formula; symmetry; case; method; remark; result
ScGaAl2N4; Cmmm, No. 65; -; r²SCAN; -; V/N 9 A^3/atom
Ca3SiO; Imma, No. 74; -; r²SCAN; without LO-TO splitting; maximum zone-center phonon frequency (no LO-TO splitting) 394 cm^-1
SrPbTi2SnO8; Cm; on the lattice of SrCaTi2SnO8; HSE; -; lowest Γ-point phonon frequency excluding acoustic modes (imaginary reported as negative) 63.16 cm^-1
Rb2AuCl; Cmcm, No. 63; -; AM05; -; calculated smallest valence-to-conduction band gap at the same k-point 0.551 eV
AlHf4N4; I4/m, No. 87; at 16 GPa; DFT-LDA; -; V/N 11 A^3/atom
La3Zn3Si2Ge; R32, No. 155; -; DFT-LDA; -; ΔEf -0.7 eV atom⁻¹
D019 WCo3; P63/mmc; -1% uniaxial strain along [0001]; DFT-LDA; -; "average DOS within approximately ±0.2 eV of the Fermi level 0.992 states/eV per atom; spin polarization P close to the Fermi level -0.76 %; largest local magnetic moment (spin contribution) 0.138 μB"
Zr2TaNbO8F2; P2; -; GGA-PBEsol; -; ΔEf -3.2 eV atom⁻¹